Calculated properties

* oxygen interstitial near the heterointerface of an amorphous Al<sub>2</sub>O<sub>3</sub> film on amorphous InGaZn<sub>4</sub>O<sub>7</sub>, distance to interface 1 = 5.1 Å, in a-Al<sub>2</sub>O<sub>3</sub>, CN(Al) = 3 at q = 0, CN(Al) = 3 at q = -2: hybrid DFT (HSE06) (remark: one site in one model; the defect moves or rebonds away from this site; not converged with the cell's size; this method missed its lab check) transition level above valence band of amorphous InGaZn4O7 (-1/-2) 1.95 eV, transition level below conduction band of amorphous InGaZn4O7 (-1/-2) 0.52 eV, transition level above valence band of amorphous Al2O3 (-1/-2) 2.09 eV, transition level below conduction band of amorphous Al2O3 (-1/-2) 3.34 eV
* interstitial O near the interface of amorphous HfO2 on amorphous InGaZn4O7, 0.1 Å into the amorphous InGaZn4O7 from interface 2, bonded to 2 O at charge +2, bonded to 1 Ga + 1 Hf + 1 Zn at charge -2: DFT (r2SCAN) (remark: one site in one model; a metastable level in HSE06; the glass itself may hold the carrier; the same calculation in HSE06 missed its lab check) transition level above valence band of amorphous InGaZn4O7 (0/-1) 1.15 eV